clean cubic TaN(100) in a distorted geometry, surface Ta atom (bonded to 5 N, and to N of the adsorbate; 0.5 Å below the adsorbate-free surface's top heavy atom; one of 2 alike) beside intact adsorbed Ta(NMe2)5, θ = 0.65 nm⁻² / PBEsol ΔSCF on r2SCAN+rVV10 geometries (remark: its lab check passed, but had no case like this; the thin slab distorts; the surface is metastable, as it has a lower form; partly dissociated, with a bond stretched by over 18%; the slab is probably too thin, so it may be 0.4 eV off) / core-level Ta 4f7/2 binding-energy shift (relative to the substrate's own line) -0.20 eV